With r²SCAN, we obtain for Zn substituting for Al at the Σ5 (310)[001] symmetric tilt grain boundary in L12 Al3Sc (one solute atom per 1.06 nm²) (remark: not checked against measurements) a segregation energy at the most stable site, relative to a substitutional site in bulk Al₃Sc (negative = favorable segregation) of -0.27 eV.